Simulation summary

gaseous Co(acac) (name: (acetylacetonato)cobalt) was studied in ωB97M-V//ωB97X-D3(BJ), where its Co 3d contribution to the orbital from which the electron is removed in vertical ionisation equals 79 %, its Co 4s contribution to the orbital from which the electron is removed in vertical ionisation equals 18 % and its RMS radius of the orbital vacated by vertical ionization equals 1.1 Å.
Within ωB97M-V//ωB97X-D3(BJ), gaseous Co(O2CH) (name: (formato)cobalt) is found to have a Co 3d contribution to the orbital from which the electron is removed in vertical ionisation of 79 %, a Co 4s contribution to the orbital from which the electron is removed in vertical ionisation of 17 % and an RMS radius of the orbital vacated by vertical ionization of 1.1 Å.